{"formula": "non-crystalline Al₂O₃ with 7.2 surface OH groups per square nanometer", "case": "reaction O-H* + AsH3 → O-AsH2* + H2 (with that O pulled off the surface in the product's settled form, so that the unit has no bond to the surface), 1.11 nm² cell", "xc": "r²SCAN+rVV10", "remark": "a product has no bond to the surface, and might desorb; includes a surface proton's move; one patch of a glass that a learned potential made; the slab has a lower form", "length of the new As-O bond in the product [angstrom]": 1.88}